First-principles data

According to r2SCAN+rVV10, Fm-3m BaO(100) on Fm-3m CaF2(110), fit 2 has a work per unit area to separate the interface into two free surfaces of 0.550 J m-2, a minimum atom–atom distance between film and substrate of 2.39 angstrom and a potential step due to the interface dipole of -0.385 eV.
At the r2SCAN+rVV10 with HSE06 band edges level, platinum(001) on X1 oxyorthosilicate-structured lanthanum oxyorthosilicate (−101) shows an n-SBH of 3.63 eV.
At the r2SCAN+rVV10 with HSE06 band edges level, the cubic potassium chloride (110)/rhombohedral RbYS₂(10-14) heterojunction shows a ΔE_v (film relative to the substrate) of -2.14 eV and a ΔE_c (film relative to the substrate) of 1.23 eV.
According to r2SCAN with HSE06 band edges, NiPt on amorphous HfO2 (remark: a learned potential made the glass; doubtful) has a p-SBH of 3.05 eV.